DFT results

hexagonal TiIrGe (P-62c, #190), Ga-for-Ge substitution, 1 in 12
functional: r2SCAN
substitutional energy: -0.1 eV

monoclinic HfAu5(100) (C2/m, #12), 8.8 Å film
functional: HSE12s
calculated E_gap: 0.0 eV